PdNi (R-3m), (11-20) surface, 9.3 Å film by EAM (force field) -> γ$_{surf}$ 1.76 J/m^2
body-centered tetragonal In, (100) slab, 6.7 Å thick film by GGA-PBEsol -> γ$_{surf}$ 0.52 J/m^2 [measured: In (I4/mmm): mean surface energy 0.63 J/m² (generally measured just below melting point)]
TiO$_{2}$(B), (001) slab, 6.3 Å thick film by GGA-PBEsol (remark: doubtful: it includes the strain energy of another functional's geometry) -> γ$_{surf}$ 0.58 J/m^2 [measured: TiO2 (rutile, P42/mnm): mean surface energy 2.2 J/m² (surface enthalpy)]
CoFe (P2$_{1}$/m, no. 11), (010) slab, 7.9 Å thick film by MEAM (force field) -> γ$_{surf}$ 2.27 J/m^2
Na$_{2}$LiNi$_{3}$O$_{6}$ (P$\bar{1}$, no. 2), (001) slab, 18.6 Å thick film by GGA-PBEsol -> γ$_{surf}$ 0.54 J/m^2
KYF$_{4}$ (R$\bar{3}$m, no. 166), (11$\bar{2}$0) slab, 4.0 Å thick film by GGA-PBE -> γ$_{surf}$ 0.24 J/m^2
TaP (P$\bar{6}$m2, no. 187), (11$\bar{2}$0) slab, 13.1 Å thick film by GGA-PBE (remark: doubtful: it includes the strain energy of another functional's geometry) -> γ$_{surf}$ 2.63 J/m^2
MgCd$_{2}$Zn$_{2}$Te$_{5}$ (R3m, no. 160), (11$\bar{2}$0) slab, 4.5 Å thick film by PET-OMat-S+D3(BJ) (machine-learned potential) -> γ$_{surf}$ 0.35 J/m^2
KSbS$_{2}$ (C2/c, no. 15), (001) slab, 8.8 Å thick film by GGA-PBEsol -> γ$_{surf}$ 0.19 J/m^2
ordered Ge$_{0.5}$Si$_{0.5}$O$_{2}$ (Pmn2$_{1}$, no. 31), (100) slab, 4.2 Å thick film by GGA-PBE (remark: doubtful: it includes the strain energy of another functional's geometry) -> γ$_{surf}$ 1.98 J/m^2
ordered Hf$_{0.5}$Ti$_{0.5}$Si$_{2}$ (Amm2, no. 38), (010) slab, 3.6 Å thick film by GGA-PBE -> γ$_{surf}$ 1.95 J/m^2
IrBi2 (P2_1/c, no. 14), (010) surface, 13.6 Å film by r2SCAN+SOC (remark: doubtful: it includes the strain energy of another functional's geometry) -> γ$_{surf}$ 0.81 J/m^2
Li$_{2}$CaSiO$_{4}$ (I$\bar{4}$2m, no. 121), (100) slab, 10.1 Å thick film by GGA-PBEsol -> γ$_{surf}$ 1.04 J/m^2
ilmenite NiTiO3 (R-3), (0001) surface, 9.2 Å film by rigid-ion Morse (force field) -> γ$_{surf}$ 1.72 J/m^2
ZrP$_{2}$ (Pnma, no. 62), (010) slab, 3.5 Å thick film by r2SCAN+rVV10 (remark: doubtful: it includes the strain energy of another functional's geometry) -> γ$_{surf}$ 1.26 J/m^2
L10 PdZn, (101) slab, 13.3 Å thick film by r2SCAN meta-GGA (remark: doubtful: it includes the strain energy of another functional's geometry) -> γ$_{surf}$ 1.36 J/m^2